Calculated properties

| Formula | Symmetry | System | Theory | Remark | Result |
|---|---|---|---|---|---|
| Hg₅SnSTeSe₄ | Cm, #8 | - | r2SCAN | - | calculated band gap 0.00 eV |
| CrNi6Sn | P4/mmm | +2% uniaxial strain along [001] | PBEsol | - | density of states within about 0.2 eV of the Fermi level 0.911 states/eV per atom; spin polarisation near the Fermi level 61.26 %; largest spin moment on one atom 1.698 μB; magnetocrystalline anisotropy (positive for an easy axis) 0.011 meV/atom; magnetocrystalline anisotropy per volume (positive for an easy axis) 0.155 MJ/m³; orbital moment of the most magnetic element 0.005 μB |
| BaZrPbO₅ | C2/c, #15 | - | PBEsol | - | hole mass (harmonic mean over directions) 0.676 m_e |
| Au7Li | I4/mmm | - | BEEF-vdW | - | calculated band gap 0.00 eV |
| Zn₂SnC₂ | Imm2, #44 | - | rev-vdW-DF2 | - | formation energy 0.87 eV per atom |
| CoIrAl | F4̄3m, #216 | spins up-up-down | rVV10 | - | density of states within about 0.4 eV of the Fermi level 1.033 states/eV per atom; spin polarisation near the Fermi level -18.49 %; largest spin moment on one atom 1.729 μB; energy relative to the parallel start 108.8 meV per Co atom |
| Ca₂HgO₂I₂ | C2/m, #12 | on the lattice of Ca2HgO2Br2 | MGGAC | - | electron effective mass 0.58 electron masses |
| Ba₂SbVN₄ | P4mm, #99 | - | MS2 | - | density of states within about 0.2 eV of the Fermi level 0.254 states/eV per atom |
| Na₂Ta₂Se₃S | P3m1, #156 | +2% biaxial strain in the (0001) plane, other dimensions held | GLLB-SC | - | calculated smallest direct gap 1.235 eV |
| Cs₂NaRhF₆ | Fm3̄m, #225 | - | LDA | - | electron effective mass 1.74 electron masses |
| Zn2SnGeW2O12 | P-3 | - | GW (G0W0 from r2SCAN) | - | calculated band gap 3.87 eV |
| Pb2Mg6Se7S | Cm | - | PBEsol | doubtful: it relaxed to a cell whose proportions differ from the given one's by over 8% | electron effective mass 0.29 electron masses |